DFT results

Formula & Symmetry & Case & Theory & Remark & Result \\
\hline
Y$_{2}$Mn$_{2}$Si$_{2}$C(20$\bar{1}$) surface & C2/m & outermost layer Y, subsurface Mn & r2SCAN meta-GGA & - & WF 3.01 eV \\
Ag$_{2}$Al$_{2}$TeSe$_{3}$ & C2 & Fe substituting for Al, in the growth limit that most favours this defect & r2SCAN+rVV10 with HSE06 band edges & - & formation energy (E$_{F}$ = E$_{g}$/2) 0.32 eV \\
Dy$_{4}$PdGa$_{12}$ & Im$\bar{3}$m & neutral Pd-site vacancy, palladium chemical potential at its upper limit & r2SCAN meta-GGA & - & formation energy without structural relaxation 3.08 eV; change in net magnetisation with 4f moments omitted 0.0 μ_B \\
MgHgTe2 & I-42d & Te vacancy & HSE06 hybrid DFT & - & (2+/0) level relative to the valence band maximum 0.92 eV; (2+/0) level's depth below the conduction band minimum 0.72 eV \\
Ge$_{2}$SiS$_{4}$ & P2$_{1}$/c & S-site vacancy, lattice site 4e (0.25, 0.54, 0.41), growth environment where the defect forms most readily & r2SCAN+rVV10 with HSE06 band edges & further charges may be stable & formation energy at the VBM for charge state +2 -0.27 eV; formation energy at the VBM for charge state +1 1.25 eV; formation energy at the VBM for charge state 0 1.70 eV \\
Cs$_{2}$SnI$_{6}$ double perovskite(331) surface & - & outermost layer 2 I (out of CsI$_{3}$), subsurface CsI (out of CsI$_{3}$) and Sn & r2SCAN+rVV10 & - & directionally averaged tensile surface stress 0.0 N/m \\
LaY7O12 & I212121 & (101) surface, ending in O over YO, Y2O2, YO, O and Y, from the bulk band edges & r2SCAN meta-GGA & - & VBM depth below vacuum 5.12 eV \\
monoclinic HfO$_{2}$ & P2$_{1}$/c & complex of In substituting for Hf and an O-site vacancy & HSE06 hybrid DFT & - & E$_{b}$ (energy released on pairing) for In$_{Hf}^{0}$ + V$_{O}^{2+}$ ⇌ (In$_{Hf}$–V$_{O}$)$^{2+}$ 0.69 eV; E$_{b}$ (energy released on pairing) for In$_{Hf}^{-}$ + V$_{O}^{2+}$ ⇌ (In$_{Hf}$–V$_{O}$)$^{+}$ 1.04 eV; E$_{b}$ (energy released on pairing) for In$_{Hf}^{-}$ + V$_{O}^{0}$ ⇌ (In$_{Hf}$–V$_{O}$)$^{-}$ 1.65 eV; E$_{b}$ (energy released on pairing) for In$_{Hf}^{-}$ + V$_{O}^{-}$ ⇌ (In$_{Hf}$–V$_{O}$)$^{2-}$ 1.51 eV; E$_{b}$ (energy released on pairing) for In$_{Hf}^{-}$ + V$_{O}^{2-}$ ⇌ (In$_{Hf}$–V$_{O}$)$^{3-}$ 1.48 eV \\